Relaxed structures from a DFT study of randomly placed Ar atoms on Al sites in CuAl2 (I4/mcm); 6.2 per 100 lattice sites, or 9% of the Al sites

They can include metastable forms, forms that only their symmetry keeps from distorting, and reference structures, such as a clean host or a free molecule. Many lattices were held, and may come from another functional. Learned potentials proposed many of the starting structures, and made any amorphous part.

A periodic cell (127 Al, 13 Ar and 70 Cu atoms), relaxed in PBEsol with the lattice free:
210
Lattice="-12.1336 -5.8723 4.8827 -6.564 12.5475 -5.1316 -2.9857 -9.115 -12.4653" pbc="T T T"
Cu -9.54 3.559 -16.422
Al -7.888 -1.334 -14.985
Ar -9.94 0.721 -14.707
Cu -9.52 3.577 -13.977
Cu -12.717 0.272 -13.762
Cu -9.381 -2.83 -13.652
Al -17.945 -3.319 -12.829
Al -19.786 -1.374 -12.821
Al -16.728 -0.398 -12.752
Al -13.578 -1.866 -12.651
Al -11.748 2.507 -12.688
Al -14.675 1.36 -12.623
Al -8.148 1.593 -12.586
Al -4.062 -6.958 -12.519
Al -5.16 -3.792 -12.39
Al -7.15 -1.799 -12.432
Al -10.849 -1.159 -12.366
Al -6.803 -8.089 -12.251
Al -7.965 -4.598 -12.301
Al -11.406 -3.799 -12.222
Cu -9.583 3.403 -11.614
Cu -18.809 -5.454 -11.48
Cu -15.797 -2.409 -11.535
Cu -12.534 0.362 -11.369
Cu -12.056 -6.054 -11.273
Cu -6.339 0.313 -11.27
Cu -8.88 -9.136 -11.167
Cu -6.086 -5.913 -11.242
Cu -9.286 -2.793 -11.198
Al -10.259 1.202 -10.62
Al -11.681 4.37 -10.507
Al -17.025 -4.175 -10.355
Al -5.055 -1.682 -10.372
Al -8.629 5.537 -10.426
Al -19.663 -3.338 -10.334
Al -17.761 -1.411 -10.294
Al -14.74 -0.516 -10.3
Al -16.631 1.456 -10.282
Al -13.603 2.357 -10.257
Al -8.328 -0.701 -10.177
Al -3.989 -5.064 -10.075
Al -7.355 2.401 -10.149
Al -10.082 -11.109 -9.988
Al -13.285 -10.12 -9.966
Al -10.893 -8.129 -10.049
Al -5.031 -8.073 -10.019
Al -13.508 -7.555 -9.974
Al -8.154 -6.939 -10.026
Al -10.054 -4.99 -10.027
Al -6.889 -10.161 -9.903
Ar -13.532 -3.92 -9.936
Al -6.948 -3.761 -9.92
Al -17.412 -7.963 -9.846
Al -11.013 -1.414 -9.537
Cu -9.456 3.517 -9.228
Cu -18.61 -5.57 -8.978
Cu -15.807 -2.39 -9.005
Cu -12.788 0.207 -8.976
Cu -18.698 0.558 -9.034
Cu -15.662 3.439 -9.022
Cu -6.653 6.354 -8.866
Cu -12.185 -11.969 -8.846
Cu -15.194 -8.998 -8.753
Cu -11.88 -6.15 -8.759
Cu -6.062 -6.018 -8.834
Cu -9.108 -2.911 -8.809
Cu -8.986 -9.123 -8.738
Cu -6.418 0.127 -8.671
Ar -15.367 -5.828 -8.4
Al -10.469 5.757 -8.366
Al -19.541 -1.537 -7.816
Al -4.277 -1.234 -7.829
Al -16.654 -0.433 -7.782
Al -17.585 2.453 -7.753
Ar -13.235 4.313 -7.775
Al -8.171 -5.028 -7.654
Al -5.006 -4.051 -7.655
Al -14.689 1.381 -7.749
Al -7.472 10.395 -7.687
Al -7.028 -8.033 -7.592
Al -3.989 -6.978 -7.62
Al -11.238 -3.833 -7.58
Al -17.612 -3.524 -7.639
Al -13.346 -1.756 -7.575
Al -9.123 -0.465 -7.554
Al -4.866 1.789 -7.591
Ar -11.151 2.175 -7.65
Al -8.553 7.587 -7.631
Al -14.229 -10.994 -7.505
Al -11.116 -9.953 -7.547
Al -9.984 -7.051 -7.502
Al -1.987 -5.104 -7.55
Al -6.953 -2.145 -7.542
Al -7.709 2.017 -7.537
Al -5.609 4.394 -7.535
Al -8.222 4.701 -7.46
Al -13.057 -8.051 -7.396
Al -13.882 -4.31 -6.554
Cu -15.578 -2.548 -6.553
Cu -18.7 0.527 -6.549
Cu -15.694 3.485 -6.452
Cu -12.14 -11.959 -6.374
Cu -6.071 -6.014 -6.377
Cu -2.915 -3.022 -6.352
Cu -9.194 -2.859 -6.408
Cu -12.749 0.305 -6.398
Cu -12.763 6.957 -6.425
Cu -9.013 -9.069 -6.3
Cu -15.161 -8.876 -6.328
Cu -12.132 -5.985 -6.342
Cu -6.68 6.392 -6.313
Cu -9.62 9.476 -6.315
Cu -5.607 -0.102 -6.202
Cu -8.965 3.096 -5.724
Al -10.945 -1.269 -5.632
Ar -11.757 4.107 -5.493
Al -5.122 -2.435 -5.364
Al -17.662 -1.45 -5.4
Al -10.129 -5.018 -5.269
Al -3.942 -5.028 -5.258
Al -16.369 -4.659 -5.267
Al -14.816 -0.537 -5.346
Al -3.61 1.333 -5.28
Al -16.769 1.49 -5.273
Al -19.709 2.587 -5.25
Al -14.169 -12.858 -5.164
Al -13.08 -9.935 -5.15
Al -8.179 -6.896 -5.212
Al -7.326 -3.987 -5.232
Al -17.75 4.486 -5.237
Al -14.831 5.756 -5.222
Al -11.08 -8.067 -5.135
Al -14.314 -6.747 -5.133
Al -14.047 2.057 -5.07
Al -10.652 7.419 -5.088
Al -5.047 7.888 -5.13
Al -7.728 8.424 -5.078
Al -4.933 5.102 -4.98
Al -8.745 5.489 -4.897
Ar -7.699 0.034 -4.621
Al -10.305 1.301 -4.563
Ar -12.966 -3.228 -4.141
Ar -6.644 2.714 -4.143
Cu -6.088 -5.724 -3.952
Cu -9.487 -2.94 -3.986
Cu -15.821 -2.362 -3.986
Cu -4.332 -0.559 -4.018
Cu -12.485 0.347 -3.98
Cu -15.734 3.652 -4.026
Cu -12.827 6.686 -3.964
Cu -15.08 -8.967 -3.933
Cu -12.1 -6.192 -3.852
Cu -3.101 -2.833 -3.781
Cu -3.282 3.349 -3.758
Cu -9.688 9.405 -3.81
Cu -6.642 6.424 -3.71
Cu -9.725 3.382 -3.426
Al -10.606 -1.002 -2.859
Al -17.847 2.609 -2.872
Ar -6.791 -1.879 -2.756
Al -13.818 4.643 -2.769
Al -16.757 5.684 -2.773
Al -14.857 7.684 -2.756
Al -8.119 -4.932 -2.668
Al -14.02 -1.029 -2.671
Al -10.843 5.615 -2.69
Al -12.937 -8.215 -2.617
Al -9.939 -7.103 -2.642
Al -10.691 -4.539 -2.627
Al -4.705 -4.239 -2.579
Al -4.398 1.462 -2.589
Al -12.123 2.576 -2.606
Al -8.764 7.464 -2.61
Al -11.736 8.592 -2.621
Al -14.245 -5.656 -2.543
Ar -15.436 0.958 -2.516
Al -8.124 4.915 -2.374
Al -4.369 5.148 -2.375
Al -3.153 -0.76 -1.91
Al -9.664 1.314 -1.845
Cu -15.846 3.735 -1.495
Cu -12.846 6.665 -1.517
Cu -12.037 -6.14 -1.384
Cu -9.376 -2.817 -1.41
Cu -15.723 -2.299 -1.425
Cu -12.344 0.402 -1.365
Cu -3.203 3.2 -1.219
Cu -5.483 -0.186 -1.097
Cu -9.938 3.821 -1.065
Ar -6.871 2.46 -0.975
Ar -12.667 -3.054 -0.85
Al -12.265 4.606 -0.304
Al -17.88 4.722 -0.314
Al -10.521 -0.798 -0.173
Al -14.112 -6.84 -0.089
Al -10.141 -4.9 0.005
Al -7.348 -3.836 -0.049
Al -7.86 -0.789 0.015
Al -13.938 2.317 -0.038
Al -14.334 -0.545 0.067
Al -11.244 2.199 0.104
Al -5.13 -2.266 0.206
Al -1.958 -1.155 0.415
Cu -12.127 -5.937 1.109
Cu -9.276 -2.719 1.071
Cu -12.38 0.348 1.266
Al -13.881 -4.406 2.022
Al -11.24 -3.815 2.339
Al -13.264 -1.763 2.424
Cu -12.397 -5.858 3.583

A periodic cell (127 Al, 13 Ar and 70 Cu atoms), relaxed in PBEsol with the lattice free:
210
Lattice="-3.0322 -3.0859 -12.5324 -3.0466 -15.2911 2.4772 -15.1922 3.0574 2.5213" pbc="T T T"
Cu -3.044 -3.057 -11.276
Cu -8.947 -3.251 -11.206
Cu -5.824 -6.129 -11.127
Ar -11.658 -2.537 -10.651
Ar -8.463 -6.803 -10.437
Al -7.096 -16.326 -10.032
Al -8.133 -13.283 -10.006
Al -3.923 -5.109 -9.956
Al -5.136 -2.105 -10.031
Al -10.107 -11.489 -9.915
Al -4.403 -10.832 -9.944
Al -7.133 -10.172 -9.892
Al -13.505 -4.498 -9.917
Al -6.915 -4.076 -9.87
Al -17.207 -2.098 -9.898
Al -14.3 -0.881 -9.948
Al -5.11 -8.16 -9.84
Al -10.338 -4.941 -9.812
Al -10.955 -8.031 -9.744
Cu -9.265 -15.404 -8.789
Cu -15.166 -9.088 -8.754
Cu -9.049 -3.162 -8.753
Cu -15.129 -3.043 -8.759
Cu -3.038 -3.034 -8.769
Cu -12.171 -12.394 -8.744
Cu -6.039 -12.134 -8.735
Cu -18.169 -6.205 -8.75
Cu -12.151 -6.164 -8.656
Cu -9.193 -9.371 -8.649
Cu -5.957 -6.099 -8.649
Al -10.127 -0.998 -7.736
Al -11.271 -16.381 -7.568
Ar -6.716 -14.641 -7.566
Al -13.194 -14.376 -7.578
Al -19.302 -14.263 -7.558
Al -16.324 -13.131 -7.558
Al -20.346 -11.337 -7.633
Al -8.103 -5.226 -7.557
Al -17.206 -4.086 -7.589
Al -5.049 -4.029 -7.566
Al -7.049 -2.088 -7.649
Al -13.119 -2.023 -7.564
Al -10.129 -13.306 -7.528
Al -14.288 -11.259 -7.5
Ar -17.63 -9.743 -7.492
Al -7.11 -8.167 -7.52
Al -4.049 -7.161 -7.482
Al -16.103 -7.034 -7.491
Al -16.132 -1.021 -7.514
Al -8.165 -11.332 -7.438
Al -11.182 -10.273 -7.422
Al -5.132 -10.099 -7.413
Al -13.093 -8.141 -7.356
Al -10.007 -7.118 -7.365
Al -14.207 -5.13 -7.399
Al -11.197 -3.953 -7.424
Cu -15.278 -15.184 -6.401
Cu -9.092 -2.971 -6.366
Cu -12.146 0.035 -6.434
Cu -9.293 -15.342 -6.324
Cu -18.373 -12.272 -6.276
Cu -12.222 -12.274 -6.327
Cu -15.157 -3.039 -6.297
Cu -6.097 -12.087 -6.22
Cu -15.153 -9.176 -6.241
Cu -9.154 -9.231 -6.231
Cu -18.19 -6.139 -6.226
Cu -6.007 -6.091 -6.175
Cu -12.02 -6.041 -6.247
Cu -2.997 -3.084 -6.248
Al -5.225 -1.961 -5.461
Al -7.082 -3.921 -5.443
Al -9.947 -5.104 -5.195
Al -12.978 -3.952 -5.159
Al -17.293 -2.065 -5.183
Al -11.148 -1.964 -5.235
Al -14.116 -0.955 -5.158
Al -8.187 -0.894 -5.192
Al -7.059 -16.273 -5.13
Al -17.27 -14.315 -5.131
Al -11.272 -14.303 -5.07
Al -14.248 -13.186 -5.141
Al -8.224 -13.111 -5.099
Al -16.209 -11.317 -5.075
Al -5.146 -8.278 -5.068
Al -11.208 -8.161 -5.058
Al -8.022 -7.238 -5.085
Al -5.219 -14.185 -5.003
Al -19.973 -13.612 -5.018
Al -10.167 -11.231 -5.01
Al -4.106 -11.227 -4.998
Al -13.155 -10.161 -5.025
Al -7.096 -10.115 -5.015
Al -16.534 -4.702 -4.996
Al -16.127 0.937 -5.042
Al -19.254 -10.112 -4.895
Al -17.296 -8.207 -4.907
Al -4.517 -4.481 -4.88
Ar -14.522 -6.72 -4.616
Cu -9.257 -2.926 -3.963
Cu -11.967 -0.003 -3.952
Cu -9.146 -15.185 -3.934
Cu -12.206 -12.178 -3.858
Cu -14.967 -2.98 -3.873
Cu -18.274 -12.226 -3.812
Cu -6.15 -12.184 -3.778
Cu -15.288 -9.343 -3.761
Cu -9.134 -9.165 -3.778
Cu -11.835 -5.993 -3.774
Cu -3.128 -9.366 -3.66
Cu -18.235 -6.188 -3.736
Cu -5.754 -6.231 -3.688
Cu -2.727 -3.126 -3.717
Al -5.27 -16.16 -2.86
Al -16.09 -13.177 -2.866
Al -13.132 -14.238 -2.794
Al -16.148 -1.077 -2.757
Al -7.189 -14.167 -2.66
Al -10.142 -13.079 -2.716
Ar -8.073 -5.256 -2.711
Ar -6.482 -2.566 -2.655
Al -12.815 -2.004 -2.739
Ar -3.924 -0.876 -2.735
Al -14.19 -11.248 -2.579
Al -17.375 -10.127 -2.578
Al -7.062 -8.391 -2.574
Al -11.033 -3.99 -2.561
Al -4.152 -13.28 -2.52
Al -8.152 -11.226 -2.542
Al -11.137 -10.244 -2.545
Al -10.361 -7.454 -2.495
Al -13.717 -4.677 -2.548
Al -9.862 -1.033 -2.536
Al -5.139 -10.351 -2.421
Al -13.051 -8.356 -2.421
Al -16.481 -7.351 -2.353
Ar -2.099 -5.591 -2.429
Al -4.467 -7.747 -2.346
Ar -17.553 -3.676 -2.319
Ar -14.311 0.902 -2.344
Al -4.586 -4.456 -2.144
Cu -9.285 -15.033 -1.515
Cu -18.467 -12.128 -1.424
Cu -14.734 -2.776 -1.373
Cu -12.158 -12.217 -1.345
Cu -9.126 -9.218 -1.259
Cu -15.179 -9.149 -1.336
Cu -12.117 -6.161 -1.317
Cu -6.188 -12.294 -1.241
Cu -3.049 -9.338 -1.193
Cu -11.854 -0.155 -1.247
Cu -9.247 -2.971 -1.149
Cu -6.228 0.267 -1.054
Cu -5.782 -6.227 -0.958
Cu -2.916 -3.151 -0.975
Al -13.712 -13.71 -0.179
Al -11.08 -14.244 -0.07
Al -10.153 -11.256 -0.083
Al -13.21 -10.158 -0.083
Al -7.931 -7.43 -0.059
Al -14.117 -7.198 -0.11
Al -8.24 -13.183 -0.02
Ar -16.089 -11.826 0.024
Al -7.097 -10.272 -0.01
Al -11.279 -8.299 0.02
Al -1.781 -7.447 -0.011
Al -10.29 -4.975 -0.047
Al -13.067 -4.058 0.016
Al -4.605 -1.71 0.03
Al -7.527 -1.637 -0.046
Al -10.644 1.617 -0.034
Al -4.94 -13.952 0.079
Al -4.123 -11.228 0.078
Al -17.328 -8.391 0.079
Al -16.081 -5.483 0.108
Al -7.563 -4.684 0.085
Al -11.157 -2.092 0.094
Al -5.105 -8.391 0.241
Al -13.996 -1.034 0.167
Al -2.021 -0.932 0.161
Al -3.656 -5.468 0.347
Al -16.081 0.772 0.374
Cu -12.223 -12.15 1.164
Cu -9.117 -9.335 1.207
Cu -15.188 -9.102 1.207
Cu -12.244 -6.086 1.186
Cu -18.761 -12.336 1.344
Cu -6.16 -12.246 1.303
Cu -3.02 -9.223 1.345
Cu -14.975 -3.137 1.26
Cu -12.07 0.047 1.283
Cu -6.211 -6.418 1.427
Cu -9.048 -3.114 1.372
Al -10.13 -12.918 2.373
Al -11.194 -10.066 2.406
Al -16.194 -7.167 2.448
Ar -9.763 -6.777 2.421
Al -14.175 -5.148 2.42
Al -7.104 -14.267 2.524
Al -8.106 -11.209 2.506
Al -14.203 -11.023 2.458
Al -17.383 -10.126 2.522
Al -13.153 -8.111 2.499
Al -11.244 -4.029 2.487
Al -13.118 -2.061 2.598
Al -16.009 -1.008 2.706
Al -16.189 -13.04 2.918
Cu -18.336 -12.264 3.748
Cu -12.244 -11.956 3.66
Cu -15.319 -9.212 3.667

A periodic cell (127 Al, 13 Ar and 70 Cu atoms), relaxed in PBEsol with the lattice free:
210
Lattice="12.203 -5.9514 -0.0806 -3.3489 -9.3629 12.6938 -3.0513 -9.0893 -12.4129" pbc="T T T"
Cu -2.81 -9.022 -11.219
Al 2.081 -11.069 -10.152
Al 7.269 -14.046 -10.112
Al -0.798 -10.004 -10.118
Al 4.117 -13.037 -9.925
Cu 6.302 -11.857 -9.061
Cu -0.18 -12.135 -8.777
Cu -2.847 -8.998 -8.771
Cu 3.003 -15.124 -8.494
Al 1.989 -12.708 -8.067
Al 5.91 -13.89 -7.845
Al 8.519 -12.857 -7.782
Al 4.308 -11.095 -7.776
Al 1.167 -9.932 -7.706
Al 7.53 -15.956 -7.484
Al -1.437 -10.515 -7.509
Al -0.827 -7.913 -7.469
Al 4.939 -16.191 -7.013
Cu 6.613 -11.769 -6.693
Al 3.698 -13.656 -6.519
Cu 3.302 -9.087 -6.476
Cu 0.197 -11.93 -6.214
Cu 0.051 -5.945 -6.189
Ar -3.044 -12.364 -6.091
Cu -2.846 -8.947 -6.14
Cu 6.411 -18.003 -6.025
Al 1.136 -14.108 -5.772
Cu 2.902 -15.759 -5.736
Al 2.594 -11.301 -5.618
Al 5.627 -9.801 -5.642
Al 8.508 -10.843 -5.413
Al 7.393 -13.542 -5.291
Al 4.066 -7.085 -5.198
Cu 4.944 -12.211 -5.131
Al -0.891 -3.888 -5.074
Al -1.995 -6.913 -4.965
Al -1.229 -10.338 -4.873
Al 6.804 -20.402 -4.795
Al 7.054 -16.079 -4.698
Al -1.165 -14.421 -4.684
Al 0.841 -16.508 -4.617
Ar 0.763 -8.778 -4.622
Al 4.847 -14.603 -4.327
Cu 3.844 -9.545 -4.067
Cu 9.361 -8.811 -3.858
Cu -3.005 -9.003 -3.656
Cu -0.095 -5.914 -3.681
Cu 6.234 -18.25 -3.529
Cu -3.226 -15.376 -3.488
Cu -0.515 -12.303 -3.549
Cu 2.641 -15.346 -3.283
Ar 3.456 -17.805 -3.105
Ar -3.201 -12.092 -3.133
Ar 1.924 -12.75 -2.94
Al 4.442 -11.66 -2.944
Al 4.925 -7.762 -2.684
Al -0.66 -2.133 -2.715
Ar 6.911 -10.123 -2.643
Al 8.053 -7.05 -2.57
Al 4.586 -20.197 -2.468
Al 10.465 -10.58 -2.502
Al 4.142 -5 -2.51
Ar 7.505 -12.811 -2.367
Al 1.128 -4.209 -2.38
Ar 6.438 -22.224 -2.259
Al -1.551 -7.581 -2.262
Al 1.402 -19.833 -2.231
Al -1.318 -10.283 -2.172
Al -2.388 -17.463 -2.088
Ar 1.804 -8.278 -2.087
Al 0.613 -16.326 -1.977
Al 6.659 -16.114 -2.002
Al -1.234 -14.388 -1.986
Al -4.595 -13.838 -2.028
Al 4.57 -14.353 -1.732
Cu 4.289 -9.702 -1.472
Cu 3.067 -3.091 -1.26
Cu 6.107 -6.088 -1.218
Cu 2.871 -21.535 -1.119
Cu 8.892 -15.176 -1.068
Cu 9.024 -9.168 -1.123
Cu -0.28 -18.472 -1.003
Cu 5.932 -18.402 -1.049
Cu -0.162 -6.02 -1.019
Cu -0.659 -12.278 -0.893
Cu -3.188 -15.396 -0.848
Cu 2.562 -15.333 -0.809
Cu 5.059 -12.084 -0.699
Ar 1.857 -11.055 -0.659
Ar 9.91 -6.761 -0.206
Al 4.059 -7.252 -0.052
Al 7.811 -4.724 -0.025
Al 5.084 -4.021 0.023
Al 0.999 -2.139 -0.006
Al 3.844 -19.365 0.14
Al 4.631 -16.487 0.129
Al 2.029 -5.235 0.077
Al -2.328 -19.493 0.179
Al 7.957 -17.252 0.211
Al 7.034 -8.11 0.223
Al -1.057 -3.992 0.249
Al 4.902 -22.354 0.255
Al 0.642 -20.506 0.28
Al 1.822 -17.493 0.257
Al -1.211 -16.391 0.309
Al -2.321 -7.059 0.318
Al 6.849 -20.412 0.416
Al -4.119 -17.477 0.375
Al 6.666 -14.379 0.387
Al 0.573 -14.332 0.372
Al -2.435 -13.297 0.427
Al -1.286 -10.219 0.478
Al 3.57 -13.406 0.639
Al 7.857 -11.055 0.641
Al 0.575 -8.23 0.56
Al 5.16 -10.003 0.733
Cu 3.029 -3.084 1.181
Cu 2.816 -21.404 1.29
Cu 6.087 -6.026 1.344
Cu -0.244 -18.43 1.422
Cu 5.889 -18.27 1.391
Cu 8.888 -15.114 1.397
Cu 2.878 -9.035 1.432
Cu 9.12 -8.988 1.415
Cu -0.174 -6.087 1.448
Cu 5.811 -12.335 1.539
Cu 2.712 -15.454 1.566
Cu -3.243 -15.358 1.586
Cu -0.363 -12.311 1.571
Al 11.419 -7.962 2.418
Al 3.866 -5.144 2.376
Al 4.991 -20.349 2.523
Al 1.908 -19.267 2.487
Al 10.002 -11.075 2.456
Al 0.921 -4.12 2.536
Al 6.91 -16.23 2.621
Al 3.665 -11.332 2.576
Al 4.72 -7.785 2.55
Al 8.241 -6.84 2.58
Al -2.257 -17.406 2.709
Al 3.847 -17.366 2.693
Al 0.674 -16.333 2.661
Al -4.21 -13.258 2.741
Al 1.736 -13.241 2.74
Al 0.783 -10.239 2.653
Al -1.214 -8.225 2.718
Al 1.916 -7.06 2.708
Al -5.241 -16.331 2.768
Al 4.861 -14.502 2.753
Al -1.213 -14.367 2.808
Al 7.95 -13.076 2.752
Al -2.351 -11.315 2.801
Ar 6.793 -9.702 3.725
Cu -0.164 -18.395 3.825
Cu 5.976 -18.236 3.823
Cu 8.928 -15.197 3.836
Cu 9.509 -8.771 3.841
Cu 2.757 -15.321 3.932
Cu 5.641 -12.47 3.926
Cu 2.835 -9.22 3.882
Cu -0.168 -6.138 3.934
Cu -3.21 -15.333 4.03
Cu -0.285 -12.298 3.991
Al 3.949 -19.125 4.856
Al 2.069 -5.253 4.87
Al 1.872 -17.36 5.006
Al 8.013 -17.252 5.044
Al 10.096 -10.838 5.03
Al 0.744 -8.323 5.017
Al 6.968 -20.221 5.074
Al 4.91 -16.176 5.118
Al 6.904 -14.261 5.099
Al 4.289 -10.779 5.138
Al 3.997 -7.326 5.072
Al -1.201 -16.363 5.244
Al 0.703 -14.386 5.184
Al 3.566 -13.35 5.172
Al 1.644 -11.299 5.202
Al -1.201 -10.256 5.185
Al -2.158 -7.452 5.188
Al -2.314 -13.295 5.271
Cu 5.998 -18.158 6.27
Cu 2.735 -15.369 6.382
Cu 5.641 -12.499 6.367
Cu -3.274 -9.299 6.406
Cu 2.795 -9.303 6.412
Cu -0.182 -6.339 6.411
Cu -0.279 -12.416 6.464
Ar 6.807 -9.856 6.653
Al 6.833 -16.151 7.444
Al 7.825 -13.192 7.492
Al 3.978 -17.234 7.573
Al 4.75 -14.406 7.648
Al -2.274 -11.383 7.607
Al -1.263 -14.509 7.732
Al 1.77 -13.345 7.668
Al 3.679 -11.434 7.672
Al 0.711 -10.481 7.718
Al -1.286 -8.474 7.654
Al 1.272 -7.866 7.693
Cu 8.84 -15.415 8.76
Cu 5.78 -12.4 8.836
Cu 2.731 -15.375 8.853
Cu -0.316 -12.456 8.946
Cu 2.737 -9.388 8.959
Al 6.674 -14.533 9.866
Al 3.753 -13.455 10.095
Al -1.222 -10.393 10.147
Al 1.739 -11.479 10.159
Cu -3.225 -9.51 11.418
